{"compound": "T-phase (P42/nmc) HfO2 (110) film with 6 layers of metal ions and vacuum on both sides", "system": "orientation given for a 3.6 × 3.6 × 5.2 Å bulk cell, 1 × 2 nitrogen atoms replacing 1 × 3 oxygen atoms per 26 Å² cell on each face", "method": "r2SCAN+rVV10", "remark": "not checked against measurements; it may have no barrier to the lower form; only metastable", "expansion (+) or contraction (−) of the 1–2 cation layer spacing relative to bulk (numbering starts at the outermost layer, both faces averaged) [%]": -2.7, "expansion (+) or contraction (−) of the 2–3 cation layer spacing relative to bulk (numbering starts at the outermost layer, both faces averaged) [%]": 0.4, "expansion (+) or contraction (−) of the 3–4 cation layer spacing relative to bulk (numbering starts at the outermost layer, both faces averaged) [%]": -0.7}